First-principles data

bare Al(111), surface Al atom (bonded to 9 Al, and to Pt of the adsorbate; level with the adsorbate-free surface's top heavy atom) beside reacted Pt(MeCp)Me3 (split into C3H9Pt (on Al) and C6H7 (on Al)), coverage 0.91 per nm² / r2SCAN+rVV10 (remark: other products may be lower) / shortest Al-Al bond distance: 2.76 angstrom / max. Al-Al bond distance: 3.00 angstrom / Al(surface)-Pt(adsorbate) bond distance: 2.52 angstrom